First-principles data

Calculations on CdIn2GeSbAs3 (Cm) with HSE yield a mixing enthalpy with respect to I-42m CdIn2GeAs4 and I-42m CdIn2GeSb4 of 14.49 meV/atom.